First-principles data

## In7NP3As3 [Imm2], +1.5% biaxial strain in the (001) plane
SevenNet-l3i5+D3(BJ) (machine-learned potential) results
energy relative to the unstrained cell: 2.947 meV/atom
mean in-plane stress, positive in tension: 1.255 GPa

## Se [Pm-3m], +3.6% biaxial strain in (001), no Poisson relaxation
MACE-MPA-0 (machine-learned potential) results
energy relative to the unstrained cell: 27.55 meV/atom
mean in-plane stress, positive in tension: 4.919 GPa

## rhombohedral GaLaO3 [R-3c], +2.4% biaxial strain in (0001), no Poisson relaxation
DFT (PBE) results
energy relative to the unstrained cell: 16.00 meV/atom
mean in-plane stress, positive in tension: 8.659 GPa

## Al5P2As3 [I-4m2], uniaxial strain ∥ [100]: +1%
GFN1-xTB (tight binding) results
energy relative to the unstrained cell: 0.584 meV/atom
uniaxial stress, positive in tension: 0.861 GPa

## BaLiAs [P-6m2], -2.4% isotropic strain within the (0001) plane
DFT (PBEsol) results
energy relative to the unstrained cell: 9.509 meV/atom
mean in-plane stress, positive in tension: -2.490 GPa

## NiCoTi2Si2 [Amm2], -3% isotropic strain within the (010) plane
MACE-MPA-0 (machine-learned potential) results
energy relative to the unstrained cell: 21.97 meV/atom
mean in-plane stress, positive in tension: -9.422 GPa

## kesterite SnZnCu2Se4, +1% isotropic strain within the (001) plane
DFT (PBE) results
energy relative to the unstrained cell: 0.937 meV/atom
mean in-plane stress, positive in tension: 0.648 GPa

## SnSi3Ge4 [P-43m], -2.25% isotropic strain within the (111) plane
GFN1-xTB (tight binding) results
energy relative to the unstrained cell: 10.62 meV/atom
mean in-plane stress, positive in tension: -3.078 GPa

## Heusler Zn2CuAu, uniaxial strain ∥ [111]: -2%
SevenNet-l3i5 (machine-learned potential) results
energy relative to the unstrained cell: 1.228 meV/atom
uniaxial stress, positive in tension: -1.411 GPa

## CaCuP [P63/mmc], +0.75% biaxial strain in the (0001) plane
PET-MAD-S 1.6 (machine-learned potential) results
energy relative to the unstrained cell: 1.288 meV/atom
mean in-plane stress, positive in tension: 1.493 GPa

## MoB2 [P6_3/mmc], uniaxial strain ∥ [1-100]: +2.25%
PET-MAD-S 1.6 (machine-learned potential) results
energy relative to the unstrained cell: 6.514 meV/atom
uniaxial stress, positive in tension: 10.00 GPa

## orthorhombic TaLaO4, +3% isotropic strain within the (001) plane
DFT (PBE) results
energy relative to the unstrained cell: 16.29 meV/atom
mean in-plane stress, positive in tension: 6.281 GPa

## ilmenite-type MgSiO3, +3% isotropic strain within the (0001) plane
DFT (r2SCAN) results
energy relative to the unstrained cell: 26.55 meV/atom
mean in-plane stress, positive in tension: 15.97 GPa

## Cu2Co3 [P3m1], -2% isotropic strain within the (0001) plane
PET-OMat-S (machine-learned potential) results
energy relative to the unstrained cell: 11.28 meV/atom
mean in-plane stress, positive in tension: -8.374 GPa

## ilmenite-type TiMnO3, -3% isotropic strain within the (0001) plane
rigid-ion Morse (force field) results
energy relative to the unstrained cell: 24.16 meV/atom
mean in-plane stress, positive in tension: -11.94 GPa

## NiCo5Ti4 [P4/mmm], -0.5% isotropic strain within the (110) plane
PET-OMat-S (machine-learned potential) results
energy relative to the unstrained cell: 0.561 meV/atom
mean in-plane stress, positive in tension: -1.449 GPa

## Ti2CaSrO6 [Cmmm], -2% isotropic strain within the (001) plane
RPBE+U results
energy relative to the unstrained cell: 8.460 meV/atom
mean in-plane stress, positive in tension: -5.649 GPa

## Pb6SSe2Te3 [C2], +2.4% biaxial strain in (100), no Poisson relaxation
SevenNet-l3i5 (machine-learned potential) results
energy relative to the unstrained cell: 6.559 meV/atom
mean in-plane stress, positive in tension: 1.263 GPa

## Ti2CaBaO6 [P4/mmm], +1.2% isotropic strain within the (110) plane
DFT-LDA results
energy relative to the unstrained cell: 3.932 meV/atom
mean in-plane stress, positive in tension: 4.568 GPa

## C15 Zn2Mg [Fd-3m], -3% isotropic strain within the (001) plane
DFT (PBEsol) results
remark: doubtful
energy relative to the unstrained cell: 14.92 meV/atom

## In4O4SeS [P-6m2], -0.5% isotropic strain within the (0001) plane
DFT (r2SCAN) results
energy relative to the unstrained cell: 0.573 meV/atom
mean in-plane stress, positive in tension: -1.052 GPa

## W2NbCrN4 [P3m1], -2% biaxial strain in the (0001) plane
PET-OMat-S (machine-learned potential) results
energy relative to the unstrained cell: 17.07 meV/atom
mean in-plane stress, positive in tension: -13.88 GPa

## CdRbGeAs2 [P-1], uniaxial strain ∥ [100]: -3.6%
PET-MAD-S 1.6 (machine-learned potential) results
energy relative to the unstrained cell: 3.603 meV/atom
uniaxial stress, positive in tension: -1.158 GPa

## CoNi3Al4 [P4/mmm], -1.5% biaxial strain in the (001) plane
EAM (force field) results
energy relative to the unstrained cell: -0.651 meV/atom
mean in-plane stress, positive in tension: 1.768 GPa

## GaIn3Te4 [I422], uniaxial strain ∥ [001]: -0.8%
optB88-vdW results
energy relative to the unstrained cell: 0.327 meV/atom
uniaxial stress, positive in tension: -0.392 GPa

## Al3In2Sc3N8 [C2/m], sheared by +3.38% between the [100] and [010] axes
DFT (PBEsol) results
energy relative to the unstrained cell: 6.403 meV/atom
shear stress: 5.738 GPa

## Zn4CdS5 [R3m], +1.2% isotropic strain within the (0001) plane
DFT (PBEsol) results
energy relative to the unstrained cell: 2.176 meV/atom
mean in-plane stress, positive in tension: 1.602 GPa

## Ag2TeO3 [C2/m], uniaxial strain ∥ [100]: -1%
DFT (PBEsol) results
energy relative to the unstrained cell: 0.190 meV/atom
uniaxial stress, positive in tension: -0.272 GPa

## SnGeO4 [Pmn2_1], -0.8% isotropic strain within the (001) plane
PET-OMat-S (machine-learned potential) results
energy relative to the unstrained cell: 1.355 meV/atom
mean in-plane stress, positive in tension: -2.459 GPa

## AlIn5P2As4 [Pm], -2.4% biaxial strain in (001), no Poisson relaxation
DFT (PBE) results
energy relative to the unstrained cell: 13.54 meV/atom
mean in-plane stress, positive in tension: -3.533 GPa

## ilmenite NiTiO3 [R-3], -1.2% biaxial strain in the (0001) plane
PET-OMat-S (machine-learned potential) results
energy relative to the unstrained cell: 3.449 meV/atom
mean in-plane stress, positive in tension: -4.498 GPa

## Zn2SiO4 [I-42d], +1.5% biaxial strain in the (001) plane
DFT (r2SCAN) results
energy relative to the unstrained cell: 2.216 meV/atom
mean in-plane stress, positive in tension: 2.231 GPa